Calculations on Ba5Zn2In in I4/mcm, #140 with r²SCAN yield a DOS at the Fermi level of 0.58 per eV per atom.
Calculations on Rb2PtBr2F4 in I4/mmm, #139 with r²SCAN yield a heat of formation of -1.9 eV/atom.
Calculations on Ca3La2Y2 in Cmmm, #65 with r²SCAN yield a number of electrons in occupied 5d states per La atom of 2.6, an occupied La 5d band center relative to the Fermi level of -0.87 eV, a number of electrons in occupied 4f states per La atom of 0.1, an occupied La 4f band center relative to the Fermi level of -0.53 eV, a number of electrons in occupied 4d states per Y atom of 1.9 and an occupied Y 4d band center relative to the Fermi level of -0.69 eV.
Calculations on Ba2NH in R-3m, #166 with HSE06 yield a theoretical minimum direct energy gap of 2.24 eV and a bandgap calculated with spin–orbit coupling (SOC) of 1.97 eV.
With r2SCAN+rVV10, we obtain for NiCr2Te2 in Ibam a heat of formation of -0.2 eV/atom.
With r²SCAN, we obtain for Zr6C2NS3 in C2/m, #12 a ⟨V_Bader⟩(Zr) of 12.9 Å^3, a ⟨V_Bader⟩(C) of 14.8 Å^3, a ⟨V_Bader⟩(N) of 13.4 Å^3 and a ⟨V_Bader⟩(S) of 21.8 Å^3.
With r2SCAN+rVV10, we obtain for La4ZrAs5 in I4, #79 a C11 of 174 GPa, a C12 of 43.5 GPa, a C13 of 24.8 GPa, a C33 of 164 GPa, a C44 of 33.4 GPa and a C66 of 51.8 GPa.
Calculations on In2AlMoO6 in R3, #146 with r2SCAN+U yield a C15 of -24.9 GPa.
Calculations on CaRuBN in P4/nmm, #129 with r²SCAN yield an electric field gradient Vzz at N of -2.20 ×10²¹ V/m², a N-site field-gradient asymmetry parameter of 0.00, an absolute value of eQV_zz/h at the nitrogen nucleus of 1.09 MHz and a highest-frequency N NQR line of 0.816 MHz.
With r²SCAN, we obtain for Y3CuSiSe7 in P6_3, #173 an electron effective mass in the ab plane of 0.79 m0 and a c-axis electron effective mass of 0.80 m0.
With r²SCAN, we obtain for Ni4AlSi2 in P2_1/m, #11 a ⟨V_Bader⟩(Ni) of 12.9 Å^3, a ⟨V_Bader⟩(Al) of 5.8 Å^3 and a ⟨V_Bader⟩(Si) of 11.4 Å^3.
Calculations on NbPd4Cu2 in P1 with r²SCAN yield a Nb 4d partial density of states at the Fermi level per eV per Nb atom of 1.40, a Pd 4d partial density of states at the Fermi level per eV per Pd atom of 0.26 and a Cu 3d partial density of states at the Fermi level per eV per Cu atom of 0.12.
Calculations on Pd4Pt4Sb in I4/mmm, #139 with r²SCAN yield a ⟨V_Bader⟩(Pd) of 14.5 Å^3, a ⟨V_Bader⟩(Pt) of 16.6 Å^3 and a ⟨V_Bader⟩(Sb) of 15.3 Å^3.
With r2SCAN+rVV10, we obtain for FrAlS2 in C2/c, #15 a c-axis hole effective mass of 1.2 m0 and an effective hole mass mh along the reciprocal axis a* of 2.2 m0.
With r²SCAN, we obtain for Co2HfGa in P4/mmm, #123 a number of electrons in occupied 3d states per Co atom of 7.9, an occupied Co 3d band center relative to the Fermi level of -2.05 eV, a number of electrons in occupied 5d states per Hf atom of 3.2, an occupied Hf 5d band center relative to the Fermi level of -3.00 eV, a number of electrons in occupied 4s states per Ga atom of 1.1 and an occupied Ga 4s band center relative to the Fermi level of -7.40 eV.
With r2SCAN+rVV10, we obtain for Cu2AuGeTe4 in I-42m a G of 18.9 GPa, an E of 51.5 GPa, a transverse contraction ratio of 0.36, a crystal density of 6.98 g cm⁻³, an incompressibility K of 61.5 GPa and a universal elastic anisotropy index of 0.89.
Calculations on K3CeU2Te6 in C2/m, #12 with r2SCAN+rVV10 yield a magnitude of the spin contribution to the cerium magnetic moment in the presence of SOC of 1.07 μ_B and a magnitude of the spin contribution to the uranium magnetic moment in the presence of SOC of 2.64 μ_B.
Calculations on C10H6Br4Cl2CoN2 in P-4b2, #117 with r2SCAN+rVV10 yield an electron effective mass mn* (density of states) of 18 m0, an effective density of states at the conduction band edge at room temperature of 2e+21 per cm³, an energy separation to the next conduction band of the same spin of 0.00 eV, a mh of 30 m0, a hole DOS mass mdh of 14 m0 and an effective density of states at the valence band edge at room temperature of 1.3e+21 per cm³.
Calculations on MnNi12Zn3 in P4/mmm, #123 with r²SCAN yield a dNN(Ni–Ni) of 2.49 Å, a nearest-neighbour Ni–Zn distance of 2.49 Å and a nearest-neighbour Mn–Ni distance of 2.50 Å.
Calculations on TlAgF4 in Cmmm, #65 with r²SCAN yield a number of electrons in occupied 2p states per F atom of 5.6 and a normalized first moment of the occupied F 2p projected density of states about the VBM of -4.06 eV.
With r2SCAN+rVV10 shifted to the HSE06 gap, we obtain for LiSrIBr2 in P21/m a refractive index at 589 nm at 28° to the c axis of 1.78, a nb(589 nm) of 1.79 and a refractive index at 589 nm in a direction 29° from the a axis of 1.81.
Calculations on BaMgVF7 in P2_1/c, #14 with r2SCAN+U shifted to the HSE06 gap yield a photon energy hν at the 1 per micron onset of direct absorption of 6.48 eV, a theoretical excess of the optical onset over the energy gap of 2.82 eV, a photon energy hν at the 10 per micron onset of direct absorption of 7.68 eV, a linear absorption coefficient (direct transitions, 589 nm) of 0.00 per μm and a limiting efficiency of a 0.5-micrometre-thick solar cell based on the direct absorption spectrum of 0.1 %.
Calculations on V2O3F3 in Cm, #8 with r2SCAN+U+rVV10 yield an energy above hull (E_hull) of 77 meV atom⁻¹ and a crystal density of 3.73 g cm⁻³.
With r²SCAN, we obtain for Y6Ge3S14 in P3 an electron effective mass mn* (density of states) of 2.0 m0, an effective density of states at the conduction band edge at room temperature of 6.8e+19 per cm³, an energy separation to the next conduction band of 0.14 eV, a mh of 7.1 m0, a hole DOS mass mdh of 12 m0 and an effective density of states at the valence band edge at room temperature of 1e+21 per cm³.
Calculations on TiPdPtZn in F-43m, #216 with r²SCAN yield a wavelength of the reflectance dip of 530 nm and a reflectivity at the dip wavelength of 40 %.
With r²SCAN, we obtain for AcRu2B2 in Fddd, #70 a bulk resistivity times mean free path along the axis where the product is largest of 32.2 ×10⁻¹⁶ Ω m².
Calculations on InSiTe in R-3m, #166 with r2SCAN+rVV10 shifted to the HSE06 gap yield a refractive index in the long-wavelength limit of 3.13, a high-frequency dielectric constant of 9.79, an index of refraction at 589 nm of 3.72, a Δn (long-wavelength limit) of 0.054, an optical birefringence at 589 nm of 0.241 and a photon energy hν at the 1 per micron onset of direct absorption of 2.04 eV.
Calculations on Ni5GaAl2 in Cmmm, #65 with r²SCAN (remark: metallic, and in good metals electrons carry most of the heat) yield a B/G of 2.26, a longitudinal sound velocity of 6.28 km s⁻¹, a transverse acoustic velocity of 3.31 km s⁻¹, a mean acoustic wave velocity of 3.70 km s⁻¹, a ΘD of 490 K and a minimum lattice thermal conductivity κ_min of 1.4 W m-1 K-1.
With r²SCAN, we obtain for HfNi15Si4 in P4/mmm a C_abs/V of a small sphere in water (400–700 nm) of 16 μm²/μm³ and a C_abs/V of a small sphere in water (700–1350 nm) of 2.6 μm²/μm³.
With r2SCAN+rVV10, we obtain for MgPu2I6 in C2/m, #12 a net magnetic moment μ of 1.3 μB per atom.
Calculations on Na7In3Se8 in P-1, #2 with r2SCAN+rVV10 yield a B/G of 2.06, a longitudinal sound velocity of 3.25 km s⁻¹, a transverse acoustic velocity of 1.77 km s⁻¹, a mean acoustic wave velocity of 1.97 km s⁻¹, a ΘD of 199 K and a minimum lattice thermal conductivity κ_min of 0.43 W m-1 K-1.
Calculations on CaYGa6 in Pmm2, #25 with r²SCAN yield a Ca 3d partial density of states at the Fermi level per eV per Ca atom of 0.27, an Y 4d partial density of states at the Fermi level per eV per Y atom of 0.56, a Ga 4s partial density of states at the Fermi level per eV per Ga atom of 0.062 and a Ga 4p partial density of states at the Fermi level per eV per Ga atom of 0.24.